First-principles data

When an O atom (neighbours Ga at 1.90 Å (which has 4 O), Ga at 1.95 Å (4 O), Ga at 1.98 Å (4 O); 2.73 Å from the defect) at an O vacancy holding one H (charge -1; as H on metal; the missing O was bonded to 1 Ga and 3 Zn; nearest metals Zn at 2.0 Å, Ga at 2.2 Å, Zn at 2.5 Å, Zn at 2.5 Å and Zn at 2.7 Å) in low-density a-InGaZnO4 model with ρ = 5.53 g·cm⁻³ is calculated with LAK on r2SCAN geometries (remark: such values missed their lab check; a learned potential made the glass; it may ionize in a larger cell; metals trap two of the electrons, and in HSE06 such forms are almost never as stable as charge +1), the quadrupole coupling C_Q of ¹⁷O is 5.40 MHz and the field-gradient asymmetry η is 0.69.